Simulation summary

Calculations on the (001) surface plane of Sr2YNbO6 (P21/c) with r²SCAN+rVV10 yield a specific surface energy of 1.33 J/m2.
Calculations on Ti3AlC2 MAX phase (spin-orbit: if heavy) with r²SCAN yield a line resistivity at 8 nm linewidth and 300 K (square cross-section, r2SCAN with any spin-orbit coupling correction) of 23.9 uOhm cm.
Calculations on HfFe6Ge6-type GdMn6Ge6 with r²SCAN yield a density of 8.08 g/cm3, a formation energy with respect to competing phases of 45 meV per atom, a cohesion energy of 3.86 eV atom⁻¹ and a Fermi-level density of states of 0.30 per eV per atom.
With Meep, on r²SCAN+rVV10, we obtain for Cs3Tl7Bi4 (Immm) a wire-grid extinction ratio (ER) at λ = 248 nm of 14.9 dB and a wire-grid polarizer transmittance at 248 nm of 40 %.
With r²SCAN, we obtain for TmVO4 (I41/amd) a formation energy from the elements of -3.33 eV atom⁻¹.
Calculations on MnGa2 (P4/mmm) with r²SCAN yield a density of 6.59 g/cm3, a formation energy with respect to competing phases of 20 meV per atom, a cohesion energy of 3.13 eV atom⁻¹ and a Fermi-level density of states of 0.50 per eV per atom.
With r²SCAN+rVV10, we obtain for Pb3SnTe4 (R-3m) (temperature: 300) a phonon thermal conductivity κph in the direction where it is highest, from the Boltzmann equation with r2SCAN at room temperature of 1.04 W/mK, a lattice contribution to the thermal conductivity at room temperature (directional average, single isotope per element, r2SCAN + BTE) of 1.04 W/mK, a four-phonon scattering rate of heat-carrying phonons normalized to their total rate at room temperature (Boltzmann equation, r2SCAN functional) of 18.8 %, a phonon mean-free-path at a normalised accumulated thermal conductivity of 0.5 at room temperature (Peierls–Boltzmann equation, r²SCAN) of 2.8 nm, a r2SCAN phonon thermal conductivity in the a direction at room temperature from Boltzmann transport theory of 1.04 W/mK and a b-axis lattice thermal conductivity at room temperature from the Boltzmann transport equation with r2SCAN of 1.04 W/mK.
With r²SCAN, we obtain for CeZr7O16 (P-4m2) a net magnetic moment μ of 0.00 Bohr magnetons per atom.
With r²SCANh, of the electrons alone, at long wavelengths, we obtain for MgSnAsP (I212121) an optical birefringence of 0.102 and an optical refractive index of 2.889.
Calculations on Cr8O21 (P-1) with r²SCAN+U yield a density of 3.08 g/cm3 and a formation energy with respect to competing phases of 38 meV per atom.
Calculations on Ba2ZnUO6 (Fm-3m) with r²SCAN+U yield a density of 7.55 g/cm3 and a formation energy with respect to competing phases of 8 meV per atom.
With r²SCAN, we obtain for BeHgSi2As4 (I-4) an average volume per atom of 21.4 Å³/atom.